First-principles data

r2SCAN+rVV10 run on 2-atom Ag cluster on the β-Si₃N₄(101̄0) surface terminated by 4.5 NH₂ and 4.5 NH per nm², lowest heaped or upright form finished: smallest Ag-Ag separation within the cluster = 2.55 Å, d_min to surface N = 2.26 Å, sum of the Bader charges of the cluster atoms = -0.07 e, Hirshfeld-partitioned net spin moment on the supported cluster = 0.0 Bohr magnetons, binding energy of the cluster to the surface, relative to the free cluster in the same frozen geometry (positive if bound) = 1.36 eV
GGA-PBEsol run on cluster of 6 Ag atoms on Rh(111), lowest heaped or upright form finished: smallest Ag-Ag separation within the cluster = 2.64 Å, d_min to surface Rh = 2.65 Å, sum of the Bader charges of the cluster atoms = 0.23 e, Hirshfeld-partitioned net spin moment on the supported cluster = 0.0 Bohr magnetons, binding energy of the cluster to the surface, relative to the free cluster in the same frozen geometry (positive if bound) = 8.20 eV
r2SCAN+rVV10 run on Ag_3 on single-layer MoSe₂, lowest heaped or upright form (remark: the program warned about an electronic state) finished: smallest Ag-Ag separation within the cluster = 2.62 Å, d_min to surface Se = 2.66 Å, sum of the Bader charges of the cluster atoms = 0.37 e, Hirshfeld-partitioned net spin moment on the supported cluster = 0.2 Bohr magnetons, binding energy of the cluster to the surface, relative to the free cluster in the same frozen geometry (positive if bound) = 1.78 eV